2H-MoS2 (P63/mmc) with As on 2.08% of the S sites (7.7×10²⁰ cm⁻³), bulk layered crystal, periodic array of neutral dopants, at the undoped r2SCAN+rVV10 lattice, no spin-orbit coupling
functional: HSE06 on r²SCAN+rVV10 geometries
remark: this method missed its lab check
rigid-band c-axis hole optical mass of the dopant-free host at the same carrier concentration: 0.991 m₀
Drude optical mass transverse to c for the rigid valence bands of the undoped host with the same number of holes: 0.732 m₀

hydroxylated m-HfO2(-111) with 2.3 terminal and 2.3 bridging OH groups per nm², reaction O-H* + Hf(NEt2)4 → O-Hf(NEt2)3* + HNEt2 (first ligand exchange), 1.31 nm² surface cell
functional: RPBE//r²SCAN+rVV10
remark: r2SCAN+rVV10 missed its lab check on barriers; crowded by its periodic images
ΔE‡ (from the adsorbed state): 0.05 eV
transition state energy with respect to the isolated reactants: 1.33 eV
reverse activation energy from the adsorbed products: 0.43 eV

an O vacancy holding one H in amorphous In-Ga-Zn oxide (In:Ga:Zn = 2:1:2), Fermi level at the conduction band minimum, against ½O2 and ½H2
functional: HISS
remark: a learned potential made the glass; not checked against measurements
site-to-site standard deviation of the formation energy in charge state +1: 0.40 eV

one Ni atom on a substrate-free 1H-MoSe2 single layer with an isolated Se vacancy in the upper atomic plane of Se
functional: HSE06+rVV10 on r²SCAN+rVV10 geometries
remark: the same calculation in r2SCAN+rVV10 missed its lab check
E_ads at the most favorable site, referenced to the isolated atom, positive for binding: 3.62 eV
energy at the penetration transition state, referenced to the free atom: -0.91 eV
ΔE_min (ref. adatom on pristine sheet): -1.65 eV
energy change from an adatom on the pristine sheet to the transition state for crossing the sheet: 1.07 eV

GaN(10-10), with one NH2 on each top Ga and one H on each top N, reaction N-H* + HfCl4 → N-HfCl3* + HCl (first ligand exchange), 0.99 nm² cell
functional: ωB97M-V//r²SCAN+rVV10
remark: not checked against measurements
adsorption energy prior to reaction, negative for binding: -2.61 eV
reaction energy with both reactants and products at infinite separation: -0.38 eV
E(separated products, best site found) − E(separated reactants): -0.80 eV
reaction energy from separated reactants to adsorbed products, before desorption: -2.00 eV
desorption energy E_des (gaseous product): 1.62 eV

Si(111):H with one H per top Si, etch step (*Si)3SiH + HF(g) + HF(g) → (*Si)3SiF + HF(g) + H2(g) (HF replacing H, with a second HF as the proton's relay), 1.15 nm² surface cell
functional: RPBE//r²SCAN+rVV10
remark: r2SCAN+rVV10 missed its lab check on barriers
barrier height measured from the adsorbed state: 1.45 eV
TS energy relative to separated reactants: 1.33 eV
reverse activation energy from the adsorbed products: 2.27 eV

[Mn(C2H3O2)(H2O)4]+ (solvent: water), distorted octahedral, sextet, ligand bound by 2 carboxyl O; ligand, in any protonation state: acetate
functional: B3LYP-D4/C-PCM with no outer waters
O–H bond length for the most positively charged H: 0.971 Å
ZPE: 381.8 kJ mol⁻¹
CN(Mn): 6

In2O3 (amorphous), O atom (bonded to 3 In at 2.05 to 2.09 Å) (the higher in coupling of 2 such), defect-free, melt-quenched sample 2
functional: LAK on r²SCAN geometries
remark: such values missed their lab check; a learned potential made the glass
oxygen-17 quadrupolar coupling C_Q: 5.43 MHz

rutile TiO2 codoped with 4 Mg_Ti and 8 Ta_Ti per 12 f.u., lowest-energy arrangement identified, zero stress, space group P42/mnm
functional: DD-PBE0 on r²SCAN+rVV10 geometries
remark: not checked against measurements
theoretical electronic band gap: 4.69 eV

InGaZnO4 (amorphous, 6.9 surface OH per nm²), N atom (bonded to 2 H and C, and to Ga of the surface; donating an H bond to O) of intact adsorbed aniline, coverage 0.86 × 10¹⁴ cm⁻²
functional: PBEsol ΔSCF on r²SCAN+rVV10 geometries
remark: not checked against measurements; one small patch, and a learned potential made the glass; the surface is metastable, as it has a lower form
N 1s binding energy shift relative to N bonded to 2 H and C in gas-phase aniline: -0.35 eV

Mo (110), bare, reaction Mo(PhEt)2 → C16H19Mo* + H* (by C-H scission; Mo(PhEt)2 = bis(ethylbenzene)molybdenum) at a full inhibitor layer of acetylacetone (enol) (bound by Hacac → C5H7O2* + ½ H2; 3.3 per nm²), 1.54 nm² supercell
functional: optB88-vdW//r²SCAN+rVV10
remark: not checked against measurements
TS energy relative to separated reactants: 1.54 eV
barrier height measured from the adsorbed state: 2.48 eV
ΔE_TS, inhibited minus uninhibited surface, each at its best site: 4.41 eV
ΔE, separated reactants → adsorbed products: 0.66 eV

the gas-phase dissociative electron attachment e⁻ + SiBr(NMe2)2 → SiBr(NMe2) + NMe2⁻
functional: PBE0-D3(BJ)//ωB97X-D3(BJ)
remark: not checked against measurements
thermochemical threshold at 0 K: 1.60 eV

SiO2 (amorphous, 4.1 surface OH per nm²), N atom (bonded to 2 C and Zr, and to Si of the surface) of intact adsorbed Zr(NMe2)4, coverage 0.69 × 10¹⁴ cm⁻²
functional: HSE06 ΔSCF on r²SCAN+rVV10 geometries
remark: its lab check passed, but had no case like this; one small patch, and a learned potential made the glass; the surface is metastable, as it has a lower form; at best metastable, as a reacted form is lower
N 1s binding energy (referenced to the vacuum level of the adsorbate-free surface, calibrated to one measured line): 403.83 eV

isolated Na⁰–I⁰ atom pair, lowest state found, head-on (180° c.m. scattering), c.m. energies
functional: scalar-relativistic PBE0
remark: not checked against measurements
closest-approach distance at 1 eV: 1.911 Å
closest-approach distance at 3 eV: 1.809 Å
closest-approach distance at 10 eV: 1.587 Å
closest-approach distance at 30 eV: 1.299 Å
closest-approach distance at 100 eV: 1.000 Å
closest-approach distance at 300 eV: 0.766 Å

amorphous Ga2O3, Ga atom (bonded to 5 O at 1.90 to 2.00 Å), defect-free, quenched sample 3
functional: DFT (r2SCAN)
remark: such values missed their lab check; a learned potential made the glass
⁷¹Ga QCC (C_Q): 13.2 MHz
η (EFG): 0.77

amorphous In-Ga oxide (In:Ga = 2:1), In atom (bonded to 7 O; 2.68 Å from the defect) at interstitial H (charge -1; as a hydroxyl; nearest metals In at 2.4 Å, In at 2.6 Å, In at 2.7 Å, In at 2.8 Å and Ga at 3.1 Å)
functional: DFT (r2SCAN)
remark: such values missed their lab check, which had only other elements; a learned potential made the glass; metals trap two of the electrons, and in HSE06 such forms are almost never as stable as charge +1; the sign means little, as η is near 1
indium-115 quadrupolar coupling C_Q: -287 MHz
η (EFG): 0.95